hexagonal Sc4ZrN2 (space group P6_3/mmc) by r2SCAN (remark: the magnetic order is undecided) → net spin moment 0.12 Bohr magnetons per atom
monoclinic Cu4VO4 (space group P2_1/c) by r²SCAN+U (remark: the magnetic order is undecided) → highest magnetic moment on any atom 0.85 μB, μ_0M_s 0.11 T, energy change from FM to the most stable non-FM ordering 1 meV per magnetic atom